DFT results

| compound | space group | theory | remark | result |
|---|---|---|---|---|
| Ti2GeSi | P21/m | DFT (r2SCAN) | - | elastic stiffness C46 5.8 GPa |
| Ni₂H (nickel hydride) | P3̄m1, No. 164 | DFT (r2SCAN) | - | elastic stiffness C11 332 GPa; elastic stiffness C12 168 GPa; elastic stiffness C13 139 GPa; elastic stiffness C33 352 GPa; elastic stiffness C44 74.0 GPa; elastic stiffness C14 -13.9 GPa |
| Li₂LaAcSi₂ (lithium lanthanum actinium silicide) | P3̄m1, No. 164 | DFT (r2SCAN) | - | minimum lithium–silicon bond distance d_min 2.65 Å; minimum lithium–lanthanum bond distance d_min 3.20 Å; minimum actinium–silicon bond distance d_min 3.40 Å |
| Ni₉Al₂Te (nickel aluminum telluride) | P4/mmm, No. 123 | DFT (r2SCAN) | - | formation energy per atom -0.25 eV per atom |
| NiPtTe₃ (nickel platinum telluride) | R3̄m, No. 166 | r²SCAN+rVV10 | - | shortest Ni–Ni distance 2.51 Å; minimum nickel–tellurium bond distance d_min 2.53 Å; minimum platinum–tellurium bond distance d_min 2.67 Å |
| Mo₂Cr₃C₂ (molybdenum chromium carbide) | C2/m, No. 12 | DFT (r2SCAN) | - | avg. Im ε_inter for λ from 800 to 2500 nm 58 |
| C6H14CuN2O5 | C2/c | hybrid DFT (HSE06) | - | calculated smallest direct gap 4.27 eV |
| YCo2AsN | Cmcm | DFT (r2SCAN) | - | V_zz(As) 2.11 ×10²¹ V/m²; As quadrupolar asymmetry parameter η_Q 0.16; magnitude of the As quadrupole coupling constant 15.9 MHz; maximum arsenic nuclear quadrupole resonance (NQR) frequency 7.96 MHz; V_zz(N) 0.79 ×10²¹ V/m²; N quadrupolar asymmetry parameter η_Q 0.53 |
| intermetallic BaRh₂InGa | P4/nmm, No. 129 | DFT (r2SCAN) | - | elastic stiffness C11 129 GPa; elastic stiffness C12 57.0 GPa; elastic stiffness C13 72.2 GPa; elastic stiffness C33 121 GPa; elastic stiffness C44 25.3 GPa; elastic stiffness C66 34.1 GPa |
| ThFe₂SiC | Cmcm, No. 63 | DFT (r2SCAN) | - | Th 6d orbital occupancy per atom 2.7; Th 5f orbital occupancy per atom 0.6; occupied Th 5f band center relative to the Fermi level -2.23 eV; Fe 3d orbital occupancy per atom 6.7; occupied Fe 3d band center relative to the Fermi level -2.91 eV; Si 3p orbital occupancy per atom 3.1 |
| CuCo₂Cl₆ (copper cobalt chloride) | C2/c, No. 15 | hybrid DFT (HSE06) | - | largest sphere-integrated Co moment magnitude 2.59 Bohr magnetons; largest sphere-integrated Cu moment magnitude 0.67 Bohr magnetons; largest sphere-integrated Cl moment magnitude 0.10 Bohr magnetons |
| SrNdCuSe2S | Cmcm | DFT (r2SCAN) | 4f levels left out | hull distance 2 meV per atom; mass per unit volume 5.48 g/cm3 |